Calculated properties

Q: What does r²SCAN give for La₂Co₃Ni₇ (Pmma, #51)?
A: The modulus of rigidity is 52 GPa and the Young's modulus of elasticity is 139 GPa.

Q: What does r²SCAN give for GaRuO₄ (Cmmm, #65)?
A: The modulus of rigidity is 89 GPa and the Young's modulus of elasticity is 232 GPa.

Q: What does r²SCAN give for ZrTi₂O₂ (Cmmm, #65)?
A: The modulus of rigidity is 121 GPa and the Young's modulus of elasticity is 301 GPa.

Task: estimate the r²SCAN result for AlN (aluminum nitride) (Pa-3, #205).
Answer: modulus of rigidity 129 GPa and Young's modulus of elasticity 317 GPa
When AlN (P63mc) is measured, the shear modulus is 128 GPa (isotropic average). When AlN (hexagonal, P63mc) is measured, the Young's modulus is 310 GPa.

Q: What does r²SCAN give for Cr₃TaS₈ (P-6m2, #187)?
A: The modulus of rigidity is 22 GPa and the Young's modulus of elasticity is 55 GPa.

Task: estimate the r2SCAN+U result for NaTlRhMo₂O₃(PO₄)₃ (P-1, #2).
Answer: modulus of rigidity 61 GPa and Young's modulus of elasticity 158 GPa

Task: estimate the r2SCAN+U result for AgCoF₅ (C2/c, #15).
Answer: modulus of rigidity 21 GPa and Young's modulus of elasticity 52 GPa

Q: What does r²SCAN give for ReRuIr₂ (P-6m2, #187)?
A: The modulus of rigidity is 204 GPa and the Young's modulus of elasticity is 518 GPa.

Q: What does r²SCAN give for LuMgFe₄Si₄ (P4/mmm, #123)?
A: The modulus of rigidity is 52 GPa and the Young's modulus of elasticity is 136 GPa.

Task: estimate the r2SCAN+rVV10 result for AsF₅ (arsenic pentafluoride) (I4/m, #87).
Answer: modulus of rigidity 22 GPa and Young's modulus of elasticity 52 GPa

Task: estimate the r2SCAN+U result for CsFeMoO₅ (Pnma, #62).
Answer: modulus of rigidity 11 GPa and Young's modulus of elasticity 27 GPa

Q: What does r²SCAN give for MnRuIrSi (F-43m, #216)?
A: The modulus of rigidity is 121 GPa and the Young's modulus of elasticity is 315 GPa.